Calculated properties

Task: estimate the ωB97X-D3(BJ) result for gaseous Nb(tBu)F4⁺ (doublet, cation of: (tert-butyl)tetrafluoroniobium) (remark: the ion is at best metastable).
Answer: niobium–carbon distance (centre to ligand) 2.550 Å, shortest Nb–F bond length (central atom to ligand) 1.808 Å, largest Nb–F separation between centre and ligand 1.814 Å, min ∠C-Nb-F 82 °, maximum C-Nb-F angle 179 ° and smallest fluorine–niobium–fluorine angle 97 °

Task: estimate the ωB97X-D3(BJ) result for the vapor-phase conversion of Nb(CH3)3Cl2 and Zn(C2H5)2 into Nb(C2H5)(CH3)2Cl2 and Zn(C2H5)(CH3) by exchange of ligands.
Answer: length of the reacting Nb–C bond in the first reactant 2.13 Å, Mayer bond order (MBO) of the reactive Nb–C bond in the first reactant 1.13, Hirshfeld charge of Nb in the first reactant 0.79 e, bond distance d(Zn–C) (reactant 2, reacting bond) 1.96 Å, Zn–C Mayer bond order in the second reactant (reacting bond) 0.97 and Hirshfeld charge of the zinc atom in the second reactant 0.48 e

Task: estimate the ωB97X-D3(BJ) result for the transition state for the insertion reaction Nb(CH3)3Cl2 + SiCl2 → Nb(SiCl2CH3)(CH3)2Cl2 in the gas phase (singlet path).
Answer: breaking Nb–C bond length 2.15 Å, Nb-C Mayer bond order (breaking bond) 1.10, distance between the Nb and Si atoms of the bond being made 3.99 Å, forming-bond Nb-Si Mayer BO 0.03, distance between the Si and C atoms of the bond being made 3.53 Å and forming-bond Si-C Mayer BO 0.00